parallel bilayer of BN with its upper layer shifted 5/12 of the cell's long diagonal from Ab Ab stacking, at -2% biaxial strain, sites lettered from the bottom, anions in capitals, Ab Bc is at 1/3 by r²SCAN+rVV10 (remark: not checked against measurements) -> energy relative to Ab Bc stacking 2.28 meV per unit cell, interlayer spacing d (between the facing atomic planes) 3.307 angstrom, electrostatic potential of the top vacuum region relative to the bottom one 71.6 mV